theta-alumina [C2/m], N_O–V_Al, charge -2, spin 1, on the Al site with 4 O at a mean 1.77 Å and the O site with 3 Al at a mean 1.83 Å, about Cs symmetry, nucleus: Al with 4 O at 1.75 to 1.81 Å, 4.05 Å from the atom with the most spin by r²SCAN on HSE06 geometries => quadrupole coupling constant CQ(²⁷Al) 5.78 MHz, spin-up minus spin-down electron count in the atom's Voronoi cell 0.005 electrons
AlN (aluminum nitride), point defect Ti_Al, charge -1, spin 1, about C3v symmetry, nucleus: Al with 4 N at 1.89 to 1.93 Å, 4.73 Å from the atom with the most spin by r²SCAN on HSE06 geometries => quadrupole coupling constant CQ(²⁷Al) 2.39 MHz, spin-up minus spin-down electron count in the atom's Voronoi cell 0.002 electrons